DFT results

compound	case	method	remark	result
(110)-oriented silicon with hydrogen surface termination outside the reaction site	band of the Si-H stretch of SiH bonded to three Si (2 modes per cell) at the reacting site after the step SiH2Cl2(g) → SiH2Cl* + Cl* (at two bonded surface atoms (bare Ge and bare Ge)), cell area 1.3 nm²	r²SCAN+rVV10	the product may have lower forms	mean length of the bonds involved in the stretch 1.489 Å; longitudinal Cartesian force constant between the bonded atoms 16.3 eV/Å²
α-cristobalite SiO2(101) with 4.9 single silanols per nm²	band of the O-H stretch of OH bonded to Si (3 modes per cell) at the reacting site after the step Hf-O-H* + ZrCl4 → Hf-O-ZrCl3* + HCl (earlier: HfCl4 binds at O-H and loses Cl as HCl, then H2O replaces the grafted group's Cl with OH, releasing HCl (three times)), 1.6 nm² cell	GGA-PBEsol	the product may have lower forms	mean length of the bonds involved in the stretch 0.977 Å